Within DFT (PBEsol), Co6Cu in Cmcm is found to have a total magnetic moment per atom of 1.40 μB/atom.